First-principles data

TiCo2Ni [P4/mmm], on the lattice of FeCo2Ni | LAK (remark: doubtful) | electronic DOS in a window of about ±0.2 eV centered on the Fermi energy 0.474 states/eV per atom | average Fermi velocity 3.405 10⁵ m/s | spin polarization near EF -84.53 % | maximum spin magnetic moment on a single atom 1.291 μB
Fe6PtNi [P4/mmm], +2% biaxial strain in the (001) plane | optB88-vdW | electronic DOS in a window of about ±0.2 eV centered on the Fermi energy 0.977 states/eV per atom | spin polarization near EF -63.42 % | maximum spin magnetic moment on a single atom 2.686 μB